DFT results

Y₅SnGe₂ [I4/mcm]; r²SCAN; number of 4d electrons per yttrium atom in filled states: 2.0; centroid of the occupied Y 4d PDOS (EF = 0): -1.88 eV; number of 5s electrons per tin atom in filled states: 1.4; centroid of the occupied Sn 5s PDOS (EF = 0): -7.58 eV; number of 5p electrons per tin atom in filled states: 3.3; centroid of the occupied Sn 5p PDOS (EF = 0): -2.18 eV
Al₃S₃I [Pnma]; r²SCAN+rVV10; number of 3p electrons per aluminum atom in filled states: 1.7; number of 3p electrons per sulfur atom in filled states: 4.7; occupied S 3p band centre relative to the VBM: -4.02 eV; number of 5p electrons per iodine atom in filled states: 5.3; occupied I 5p band centre relative to the VBM: -2.21 eV
Li₅GaO₄ [Pbca]; r²SCAN; number of 4s electrons per gallium atom in filled states: 0.5; occupied Ga 4s band centre relative to the VBM: -4.58 eV; number of 4p electrons per gallium atom in filled states: 0.9; occupied Ga 4p band centre relative to the VBM: -2.56 eV; number of 2p electrons per oxygen atom in filled states: 5.3; occupied O 2p band centre relative to the VBM: -1.26 eV
BaCaPd2As2 [P-3m1]; r²SCAN; number of 4p electrons per arsenic atom in filled states: 4.2; centroid of the occupied As 4p PDOS (EF = 0): -2.48 eV
La₃Mg₇In₂ [R-3m]; r²SCAN; number of 5p electrons per indium atom in filled states: 2.9; centroid of the occupied In 5p PDOS (EF = 0): -2.21 eV
CH3KO4S [P21/c]; r²SCAN+rVV10; number of 3p electrons per potassium atom in filled states: 6.0; occupied K 3p band centre relative to the VBM: -10.76 eV; number of 1s electrons per hydrogen atom in filled states: 0.7; occupied H 1s band centre relative to the VBM: -4.44 eV; number of 2p electrons per carbon atom in filled states: 3.0; occupied C 2p band centre relative to the VBM: -4.57 eV
LaGd₂Mg₃Ir₃ [Amm2]; r²SCAN; number of 4f electrons per gadolinium atom in filled states: 7.1; centroid of the occupied Gd 4f PDOS (EF = 0): -5.18 eV; number of 5d electrons per iridium atom in filled states: 8.4; centroid of the occupied Ir 5d PDOS (EF = 0): -2.36 eV
W₃MoSe₄S₄ [P3m1]; r²SCAN+rVV10; number of 5d electrons per tungsten atom in filled states: 5.0; occupied W 5d band centre relative to the VBM: -3.38 eV; number of 4d electrons per molybdenum atom in filled states: 5.1; occupied Mo 4d band centre relative to the VBM: -3.88 eV; number of 4p electrons per selenium atom in filled states: 4.2; occupied Se 4p band centre relative to the VBM: -3.61 eV
Tl₂CdU₂Se₆ [C2/m]; r²SCAN+rVV10; number of 5f electrons per uranium atom in filled states: 2.9; centroid of the occupied U 5f PDOS (EF = 0): -1.03 eV; number of 4p electrons per selenium atom in filled states: 4.5; centroid of the occupied Se 4p PDOS (EF = 0): -2.82 eV
Cu₂CdSnSe₂S₂ [C2]; r²SCAN; number of 3d electrons per copper atom in filled states: 9.8; occupied Cu 3d band centre relative to the VBM: -1.82 eV; number of 4d electrons per cadmium atom in filled states: 10; occupied Cd 4d band centre relative to the VBM: -8.96 eV; number of 5s electrons per tin atom in filled states: 1.3; occupied Sn 5s band centre relative to the VBM: -8.80 eV
Rh₇Pt₃ [C2/m]; r²SCAN; number of 4d electrons per rhodium atom in filled states: 8.2; centroid of the occupied Rh 4d PDOS (EF = 0): -2.99 eV; number of 5d electrons per platinum atom in filled states: 8.8; centroid of the occupied Pt 5d PDOS (EF = 0): -4.03 eV
CsK₂AgO₂ [I4/mmm]; r²SCAN+rVV10; number of 5p electrons per cesium atom in filled states: 5.9; occupied Cs 5p band centre relative to the VBM: -9.37 eV; number of 3p electrons per potassium atom in filled states: 6.0; occupied K 3p band centre relative to the VBM: -13.18 eV; number of 4d electrons per silver atom in filled states: 9.6; occupied Ag 4d band centre relative to the VBM: -3.82 eV
Cu₄InP₁₀ [R3m]; r²SCAN; number of 3p electrons per phosphorus atom in filled states: 3.6; centroid of the occupied P 3p PDOS (EF = 0): -4.17 eV
C₂₄H₃₀F₈N₂O₆ [P-1]; r²SCAN+rVV10; number of 2p electrons per carbon atom in filled states: 2.6; occupied C 2p band centre relative to the VBM: -6.01 eV; number of 1s electrons per hydrogen atom in filled states: 0.7; occupied H 1s band centre relative to the VBM: -5.92 eV; number of 2p electrons per oxygen atom in filled states: 4.4; occupied O 2p band centre relative to the VBM: -4.12 eV
TlNiPu₂S₄ [Cmcm]; r²SCAN; number of 6s electrons per thallium atom in filled states: 1.9; centroid of the occupied Tl 6s PDOS (EF = 0): -5.05 eV; number of 6p electrons per thallium atom in filled states: 0.8; number of 3d electrons per nickel atom in filled states: 8.7; centroid of the occupied Ni 3d PDOS (EF = 0): -1.87 eV; number of 6d electrons per plutonium atom in filled states: 2.1
ScTiCu₄ZnAl [P4/mmm]; r²SCAN; number of 3d electrons per scandium atom in filled states: 2.2; centroid of the occupied Sc 3d PDOS (EF = 0): -2.25 eV; number of 3d electrons per titanium atom in filled states: 3.2; centroid of the occupied Ti 3d PDOS (EF = 0): -1.88 eV; number of 3d electrons per copper atom in filled states: 9.7; centroid of the occupied Cu 3d PDOS (EF = 0): -3.46 eV